Simulation summary

## amorphous SiO2 with 4.1 OH per nm², MoO2Cl2 adsorbed on a full inhibitor layer of aniline (bound by aniline + OH* → C6H6N* + H2O; 3.4 per nm²), less one molecule per cell,, 1.45 nm² cell
optB88-vdW//r2SCAN+rVV10 results
remark: not checked against measurements; one patch of a glass that a learned potential made; the slab has a lower form
energy change on adsorption of the intact molecule (negative if bound): -0.81 eV

## NH2/NH-terminated amorphous Si3N4 (4.3 NH2/nm², 4.3 NH/nm²), (tert-butyl)(dimethylamino)dimethylsilane adsorbed, 1.16 nm² surface unit cell
r2SCAN+rVV10 results
remark: not checked against measurements; one patch of a glass that a learned potential made; the slab has a lower form
energy change on adsorption of the intact molecule (negative if bound): -0.72 eV

## OH-terminated amorphous Al2O3 (7.2 OH nm⁻²), AsH3 adsorbed, 1.11 nm² surface unit cell
ωB97M-V//r2SCAN+rVV10 results
remark: not checked against measurements; one patch of a glass that a learned potential made; the slab has a lower form
energy change on adsorption of the intact molecule (negative if bound): -0.41 eV

## clean TiN(100), TiCl4 adsorbed on a full inhibitor layer of aniline (bound by aniline → C6H6N* + ½ H2; 4.5 per nm²), 1.78 nm² surface unit cell
optB88-vdW//r2SCAN+rVV10 results
remark: not checked against measurements; its electronic state is in doubt; the adsorbed precursor has a lower state, perhaps behind a barrier
energy change on adsorption of the intact molecule (negative if bound): -0.53 eV

## clean ruthenium (0001) surface, tris(tert-butoxy)(hydroxy)silane adsorbed, 1.01 nm² surface unit cell
rev-vdW-DF2//r2SCAN+rVV10 results
remark: this method missed its lab check on desorption; crowded by its periodic images
energy change on adsorption of the intact molecule (negative if bound): -1.39 eV

## bare W(110), tetrakis(dimethylamido)hafnium adsorbed on a full inhibitor layer of hexanethiol (bound by HexSH → C6H13S* + ½ H2; 6.1 per nm²), less one molecule per cell,, 1.48 nm² cell
r2SCAN+rVV10 results
remark: not checked against measurements; the reference layer relaxed to a lower form
energy change on adsorption of the intact molecule (negative if bound): -0.75 eV

## OH-terminated amorphous HfO2 (6.7 OH nm⁻²), MoF6 adsorbed, 1.19 nm² surface unit cell
HSE06-D3(BJ)//r2SCAN+rVV10 results
remark: not checked against measurements; includes a rearrangement of the surface; one patch of a glass that a learned potential made
energy change on adsorption of the intact molecule (negative if bound): -2.51 eV